Calculated properties

Compound & Symmetry & Case & Method & Surface formation energy [J/m^2] \\
\hline
Sb$_2$Se$_2$S & R3m & (01$\bar{1}$8) surface & r²SCAN+rVV10 & 0.28 \\